Calculated properties

Zr7Pt10 (Cmce) was studied in r2SCAN meta-GGA, where its formation energy equals -1.19 eV atom⁻¹.
La2Si3O9 (P6_3/m) was studied in r2SCAN+rVV10, where its formation energy equals -3.38 eV atom⁻¹.
Sc3GaO6 (R-3) was studied in HSE06 hybrid DFT, where its smallest vertical energy difference, up to 5 eV, between the electron band and the next band near the conduction band edge in HSE06 equals 0.15 eV.
Ca2YSe3 (P-3m1) was studied in r2SCAN+rVV10, where its elongation of the crystal's equilibrium form equals 1.01, its equilibrium morphology flatness equals 1, its proportion of the equilibrium particle surface occupied by the dominant facet type equals 100 %, its mean surface energy of the equilibrium morphology equals 0.639 J m-2, its formation energy E_f of 5 nm NPs equals -2.083 eV atom⁻¹ and its sphericity Ψ of the equilibrium particle shape equals 0.81.
Within r2SCAN+rVV10, Sr2CdP2 (Cmc21) is found to have a calculated band gap Eg of 1.31 eV.
Within r2SCAN meta-GGA, MnSi17N24 (Pm) is found to have a maximum local magnetic moment of 2.28 μ_B, a magnetic polarization J of 0.00 T and an energy by which FM order is favored over the best competing order of -2 meV per magnetic atom.
Within r2SCAN meta-GGA, HoMgNi (P-62m) (remark: 4f moments left out) is found to have a net spin moment of 0.00 Bohr magnetons per atom.
AlTiN2 (P4/mmm) was studied in r2SCAN meta-GGA, where its volume per atom equals 9.0 A^3/atom.
Within HSE06 hybrid DFT, Ba5Ga6O14 (Cmc2_1) is found to have a net spin moment of 0.00 Bohr magnetons per atom.
Within r2SCAN meta-GGA, the (10-10) surface of GdPd2Al3 (P6/mmm) is found to have an E_surf of 1.46 J m-2.
Within r2SCAN meta-GGA, the (10-1) surface of Ca2GaSbO6 (P21/c) is found to have an E_surf of 1.46 J m-2.
chalcopyrite-type ZnSiP2 was studied in HSE06 hybrid DFT, where its calculated direct gap Eg^dir equals 1.99 eV. Measurements on it find a smallest direct gap of 3.03 eV (80 K, thermoreflection).